Calculated properties

compound & case & method & result \\
\hline
α-cristobalite SiO$_2$(101) with 4.9 single silanols per nm² after addition of 0.6 HF per nm² & recoil ejection of SiF from the surface, kick along the outward normal to the group SiF as a whole, which has 3 Si-O bonds to the surface and whose Si lies 3.13 Å below the highest atom, 1.63 nm² cell at 0 K, one trajectory after a recoil of 27.94 eV & r2SCAN molecular dynamics & surface-normal KE of SiF at 5.08 fs 24.88 eV; surface-normal KE of SiF at 10.34 fs 18.93 eV; surface-normal KE of SiF at 16.95 fs 13.13 eV; surface-normal KE of SiF at 24.15 fs 9.84 eV; surface-normal KE of SiF at 32.2 fs 7.75 eV; surface-normal KE of SiF at 41.64 fs 6.10 eV \\
Cl/Si(100)-(2×1) (1 Cl per dimer atom, then Cl → F at 0.8 nm⁻²) & recoil ejection of SiF from the surface, kick along the outward normal to the group SiF as a whole, which has 3 Si-Si bonds to the surface and whose Si lies 1.95 Å below the highest atom, 1.18 nm² cell at 0 K, one trajectory after a recoil of 8.288 eV & r2SCAN molecular dynamics & surface-normal KE of SiF at 9.09 fs 7.29 eV; surface-normal KE of SiF at 19.07 fs 5.12 eV; surface-normal KE of SiF at 31.17 fs 3.12 eV; surface-normal KE of SiF at 46.39 fs 2.39 eV; surface-normal KE of SiF at 64.98 fs 1.89 eV; surface-normal KE of SiF at 82.83 fs 1.45 eV \\